Crystal & Case & Theory & Remark & Quadrupole coupling C_Q of ²H [MHz] & Field-gradient asymmetry η \\
\hline
Ga2O3 (amorphous) & H atom (neighbours Ga at 1.58 Å (which has 3 O); nearest O at 2.55 and 2.56 Å) at an O vacancy holding one H (charge +1; as H on metal; the missing O was bonded to 3 Ga; nearest metals Ga at 1.9 Å, Ga at 2.2 Å, Ga at 2.6 Å, Ga at 2.7 Å and Ga at 2.9 Å) & DFT (r2SCAN) & such values missed their lab check, which had only other elements; a learned potential made the glass & 0.070 & 0.02 \\
amorphous indium-gallium oxide (1:2 In:Ga) & H atom (neighbours Ga at 1.54 Å (which has 3 O), Ga at 2.10 Å (5 O); nearest O at 2.41 and 2.42 Å) at an O vacancy with two H 3.5 and 4.1 Å away (charge 0; as two H on metals; the missing O was bonded to 1 In and 2 Ga; the metals nearest to the vacant site are Ga at 2.0 Å, In at 2.0 Å, Ga at 2.3 Å, In at 3.0 Å and In at 3.5 Å) & DFT (r2SCAN) & such values missed their lab check, which had only other elements; a learned potential made the glass & 0.088 & 0.17 \\